Calculated properties

[DFT-HSE06] Sn2WO5 (space group No. 14), (110) facet, top layer SnO, then O, half a plane of Sn2O2 and SnWO, from the bulk band edges: conduction band minimum below the vacuum level = 3.33 eV
[DFT-HSE06] ZnGaON (space group No. 29), (010) facet, top layer ZnO, then GaN, from the bulk band edges: conduction band minimum below the vacuum level = 3.56 eV
[DFT-HSE06] Ba2SnS4 (space group No. 40), (110) facet, top layer S, then S and S, from the bulk band edges: conduction band minimum below the vacuum level = 3.19 eV
[DFT-r2SCAN] GeSi3 (space group No. 115), (100) facet, top layer GeSi, then 2 Si, from the bulk band edges: conduction band minimum below the vacuum level = 4.60 eV
[r²SCAN+rVV10] Cs2SiAs2 (space group No. 72), (010) facet, top layer Cs, then As, from the bulk band edges: conduction band minimum below the vacuum level = 0.74 eV
[DFT-HSE06] L-SbOF (space group Pnma), (102) surface, ending in Sb over F, O (out of OF), half a plane of Sb and OF, from the bulk band edges: conduction band minimum below the vacuum level = 1.48 eV
[DFT-r2SCAN] Bi2Si3O9 (space group No. 176), (10-11) facet, top layer SiO, then O, from the bulk band edges: conduction band minimum below the vacuum level = 1.63 eV
[DFT-HSE06] CuInSeS (space group No. 9), (110) facet, top layer Se, then In, from the bulk band edges: conduction band minimum below the vacuum level = 4.63 eV
[DFT-r2SCAN] BaCa2Ge3O9 (space group No. 2), (010) facet, top layer O, then O, Ba, Ge and O, from the bulk band edges: conduction band minimum below the vacuum level = 2.74 eV
[DFT-r2SCAN] Al6Ge5 (space group No. 167), (01-12) facet, top layer Al, then Ge, from the bulk band edges: conduction band minimum below the vacuum level = 4.17 eV
[DFT-HSE06] ST12 Ge, (001) facet, top layer half a plane of Ge, then Ge, Ge, Ge and Ge, from the bulk band edges: conduction band minimum below the vacuum level = 4.09 eV [experiment: Ge (cubic, Fd-3m): electron affinity = 4.13 eV]
[DFT-HSE06] La3RhO6 (space group No. 148), (21-34) facet, top layer La3RhO6, then La3RhO6, from the bulk band edges: conduction band minimum below the vacuum level = 0.92 eV
[DFT-r2SCAN] LaMo2SbO9 (space group No. 15), (10-1) facet, top layer Sb, then half a plane of O, O, O, Mo, half a plane of O and MoO, from the bulk band edges: conduction band minimum below the vacuum level = 3.43 eV
[r²SCAN+U] 2H delafossite CuCrO2, (10-10) facet, top layer CuO2, then 2 Cr, from the bulk band edges: conduction band minimum below the vacuum level = 3.07 eV
[DFT-HSE06] In2GeSe (space group No. 122), (001) facet, top layer half a plane of In, then GeSe, from the bulk band edges: conduction band minimum below the vacuum level = 4.35 eV
[DFT-r2SCAN] monoclinic double perovskite Sr2ScNbO6, (001) facet, top layer Sr2O2, then 2 O, from the bulk band edges: conduction band minimum below the vacuum level = 0.77 eV
[DFT-HSE06] Ca2SnO2S2 (space group No. 12), (111) facet, top layer O, then S, from the bulk band edges: conduction band minimum below the vacuum level = 2.41 eV
[DFT-HSE06] pseudocubic Si3P4 (space group No. 215), (100) facet, top layer half a plane of Si, then 2 P, from the bulk band edges: conduction band minimum below the vacuum level = 4.52 eV
[DFT-r2SCAN] orthorhombic Ru2Ge3, (100) facet, top layer half a plane of Ge, then Ge and 2 Ru, from the bulk band edges: conduction band minimum below the vacuum level = 4.08 eV
[DFT-r2SCAN] ScRhZn4 (space group No. 216), (100) facet, top layer 2 Zn, then Sc, from the bulk band edges: conduction band minimum below the vacuum level = 3.85 eV
[DFT-r2SCAN] ZnInGaO4 (space group Cmcm), (010) surface, ending in half a plane of In2O4 over ZnGa, from the bulk band edges: conduction band minimum below the vacuum level = 5.27 eV
[DFT-HSE06] CaSn2O4 (space group No. 74), (110) facet, top layer half a plane of Sn, then O, from the bulk band edges: conduction band minimum below the vacuum level = 2.21 eV
[DFT-HSE06] NaLuS2 (space group No. 166), (10-14) facet, top layer S, then NaLu, from the bulk band edges: conduction band minimum below the vacuum level = 2.51 eV
[DFT-HSE06] Cd4Te3S (space group No. 25), (010) facet, top layer CdS, then CdTe, from the bulk band edges: conduction band minimum below the vacuum level = 4.32 eV